DFT results

According to r2SCAN, PdPt2Au2 (space group C2/m) has a magnetic moment per atom of 0.0 Bohr magnetons per atom.
According to r2SCAN, Zr3InS6 (space group P-31m) has a density of 3.57 g cm⁻³, an energy above the lowest-energy combination of other phases of 11 meV per atom, a cohesive energy (E_coh) of 5.31 eV per atom and a Fermi-level density of states of 0.35 per eV per atom.
According to HSE06, matlockite-type lead fluoroiodide has a computed band gap of 2.6 eV.
According to r2SCAN+rVV10, cesium magnesium iodide (CsMgI3) (space group P63/mmc) has a hydrogenic donor binding energy of 167.26 meV, a hydrogenic donor radius of 6.1 angstrom and a static relative permittivity εr screening a point charge of 8.2.
At the r2SCAN level, TaBiO5 (space group P-1) shows a bulk modulus B0 of 117 GPa.
According to HSE06, WCS (space group P63mc) has a computed Eg (direct) of 1.30 eV, a computed E_gap with SO coupling of 0.52 eV, a density of 10.11 g cm⁻³ and an energy above the lowest-energy combination of other phases of 620 meV per atom.
According to r2SCAN, Rh6Ru4La10NaSi9 (space group I4mm) (remark: the magnetic order is undecided) has a magnetic moment per atom of 0.1 Bohr magnetons per atom.
At the r2SCAN level, the (001) facet of Ge2Si (space group Imma) shows a surface energy γ of 1.1 J/m2.